Calculations on amorphous Ge49Te51 with r2SCAN with HSE06's shift (remark: a learned potential made the glass) yield a real part of the refractive index at 1550 nm of 4.730. With r2SCAN with HSE06's shift, we obtain for amorphous In59Zn19Ga17Sn5 oxide (remark: a learned potential made the glass) a real part of the refractive index at 633 nm of 2.104. Calculations on InGeTeSe glass (atomic ratio In:Ge:Te:Se = 18:16:11:55) with r2SCAN+rVV10 (remark: a learned potential made the glass) yield a gravimetric density of 4.980 g/cc, a tensile modulus of 23.3 GPa, an average CN of 3.01, a mean bond length of 2.575 Å and a formation energy relative to the pure elements of -0.318 eV atom⁻¹. Calculations on Hf20.8Al10.4La4.7O64.2 glass with r2SCAN (remark: a learned potential made the glass) yield an εs of 16.0. Calculations on amorphous Al72Sr17Ca11 oxynitride with 12% N with r2SCAN (remark: a learned potential made the glass) yield an εs of 9.64. Calculations on amorphous Sn50In34Al8Si8 oxide with r2SCAN (remark: a learned potential made the glass) yield an εs of 13.8. Calculations on Ta24Ba8O68 glass with r2SCAN (remark: a learned potential made the glass) yield an εs of 16.5. With r2SCAN with HSE06's shift, we obtain for amorphous Si46Zr24Al23Ti7 oxide (remark: a learned potential made the glass) a theoretical Tauc gap energy ET of 4.80 eV and a real part of the refractive index at 633 nm of 1.730. Calculations on AgGeTeS glass (atomic ratio Ag:Ge:Te:S = 5:9:66:20) with r2SCAN+rVV10 (remark: a learned potential made the glass) yield a gravimetric density of 5.326 g/cc, a tensile modulus of 22.7 GPa, an average CN of 2.66, a mean bond length of 2.681 Å and a formation energy relative to the pure elements of 0.0381 eV atom⁻¹. With r2SCAN with HSE06's shift, we obtain for amorphous Y63Sc21Zr9Hf7 oxynitride with 25% N (remark: a learned potential made the glass) a theoretical Tauc gap energy ET of 3.52 eV and a real part of the refractive index at 633 nm of 2.215. With r2SCAN with HSE06's shift, we obtain for Ge21.5Zr7.1Ti3Bi2O66.3 glass (remark: a learned potential made the glass) a theoretical Tauc gap energy ET of 4.78 eV and a real part of the refractive index at 633 nm of 1.861. With r2SCAN with HSE06's shift, we obtain for amorphous Si42C41H17 at 1.916 g/cm³ (remark: a learned potential made the glass; this method failed a lab check: refractive index) a real part of the refractive index at 633 nm of 2.325. With a learned potential, we obtain for Al19.2Sc11.5Si7.7O61.5 glass a specific mass of 3.039 g/cc, an atom density of 81.77 atoms/nm³ and a mean cation coordination number of 4.758. Calculations on Al19Si9.9La9.1O62 glass with a learned potential yield a specific mass of 3.709 g/cc, an atom density of 73.28 atoms/nm³ and a mean cation coordination number of 4.899. With r2SCAN with HSE06's shift, we obtain for Si19.2Zn14.9Ti4.2O61.7 glass (remark: a learned potential made the glass) a theoretical Tauc gap energy ET of 4.69 eV and a real part of the refractive index at 633 nm of 1.697. Calculations on SiB0.34C0.234N0.553 glass (2.808 g/cc) with r2SCAN (remark: a learned potential made the glass) yield an εs of 14.9. With r2SCAN+rVV10, we obtain for Ti15.3Hf11.1Y8.3O65.3 glass (remark: a learned potential made the glass) a gravimetric density of 6.165 g/cc, a tensile modulus of 127 GPa, a mean cation coordination number of 6.12, a mean bond length of 2.092 Å and a formation energy relative to the pure elements of -3.59 eV atom⁻¹. Calculations on Hf28Si9.8O35.5N26.7 glass with r2SCAN+rVV10 (remark: a learned potential made the glass) yield a gravimetric density of 8.293 g/cc, a tensile modulus of 162 GPa, a mean cation coordination number of 5.46, a mean bond length of 2.054 Å and a formation energy relative to the pure elements of -2.62 eV atom⁻¹. Calculations on amorphous Al67Y33 oxide with r2SCAN+rVV10 (remark: a learned potential made the glass) yield a gravimetric density of 3.924 g/cc, a tensile modulus of 127 GPa, a mean cation coordination number of 5.09, a mean bond length of 2.007 Å and a formation energy relative to the pure elements of -3.45 eV atom⁻¹. With r2SCAN, we obtain for Al20.4Hf13Zr5.9O45.5N15.2 glass (remark: a learned potential made the glass) an εs of 15.5. With r2SCAN, we obtain for amorphous Co0.68B0.16P0.16 (remark: a learned potential made the glass) a gravimetric density of 7.803 g/cc, an average CN of 11.5, a mean bond length of 2.393 Å and a formation energy relative to the pure elements of -0.122 eV atom⁻¹. With r2SCAN, we obtain for non-crystalline NiCoAlP (atomic ratio Ni:Co:Al:P = 32:28:18:22) (remark: a learned potential made the glass) a gravimetric density of 6.828 g/cc, an average CN of 11.6, a mean bond length of 2.502 Å and a formation energy relative to the pure elements of -0.365 eV atom⁻¹. With r2SCAN, we obtain for GeAsSbS glass (atomic ratio Ge:As:Sb:S = 17:22:24:37) (remark: a learned potential made the glass) an εs of 18.6. With r2SCAN, we obtain for Hf29.8Ba5.3O64.9 glass (remark: a learned potential made the glass) an εs of 18.0. With r2SCAN+rVV10, we obtain for amorphous As22Ga18S60 (remark: a learned potential made the glass) a gravimetric density of 3.188 g/cc, a tensile modulus of 23.7 GPa, an average CN of 2.73, a mean bond length of 2.283 Å and a formation energy relative to the pure elements of -0.324 eV atom⁻¹. Calculations on Sn17.5Hf8.4Si3.9W2.6O67.5 glass with r2SCAN with HSE06's shift (remark: a learned potential made the glass) yield a theoretical Tauc gap energy ET of 3.62 eV and a real part of the refractive index at 633 nm of 1.989. With r2SCAN with HSE06's shift, we obtain for SnGeSiTe glass (atomic ratio Sn:Ge:Si:Te = 13:20:25:42) (remark: a learned potential made the glass) a real part of the refractive index at 1550 nm of 4.312. Calculations on amorphous Ti22Zr16Ta11Te51 oxide with r2SCAN+rVV10 (remark: a learned potential made the glass) yield a gravimetric density of 5.412 g/cc, a tensile modulus of 70.4 GPa, a mean cation coordination number of 4.97, a mean bond length of 1.989 Å and a formation energy relative to the pure elements of -2.21 eV atom⁻¹. Calculations on GeTeSeS glass (atomic ratio Ge:Te:Se:S = 17:6:57:20) with r2SCAN with HSE06's shift (remark: a learned potential made the glass) yield a real part of the refractive index at 1550 nm of 2.448. Calculations on Hf31Zr3.1O61.3N4.6 glass with r2SCAN+rVV10 (remark: a learned potential made the glass) yield a gravimetric density of 9.253 g/cc, a tensile modulus of 154 GPa, a mean cation coordination number of 6.36, a mean bond length of 2.115 Å and a formation energy relative to the pure elements of -3.57 eV atom⁻¹. Calculations on GeTeSe glass (atomic ratio Ge:Te:Se = 28:60:12) with r2SCAN with HSE06's shift (remark: a learned potential made the glass) yield a real part of the refractive index at 1550 nm of 4.119. Calculations on Sn19.6Si10.3Ga2.7Zn1.7O65.6 glass with r2SCAN (remark: a learned potential made the glass) yield an εs of 10.4.